Simulation summary

TaN (space group P-6m2), Mo migration by the interstitial mechanism by optB86b-vdW on r2SCAN geometries (remark: not checked against measurements; a lower, disordered structure isn't counted; a lower path may be missing) -> barrier to migration parallel to the (001) plane 2.02 eV, dissolution energy of Mo at the rate-limiting saddle point (reference: bulk molybdenum) 15.26 eV